First-principles data

* SiO2 on Si0.75Ge0.25(001) strained to Si, Si dangling bond (backed by two Si and one Ge, a centre of the Pb family) with added Cl near the interface, 0.9 Å into the Si0.75Ge0.25 from interface 1: HSE06 (remark: one site in one model; the site was built around H, so may be tight; a lower structure may be missing; not checked against measurements) energy of reaction for passivation, with the atomic chemical potential fixed by Cl2 molecules and E_F at the centre of the Si0.75Ge0.25 band gap (negative if energy is released) -2.51 eV, defect passivation reaction energy from HCl evolving 1/2 H2, exothermic negative, E_F at midgap of Si0.75Ge0.25 -1.53 eV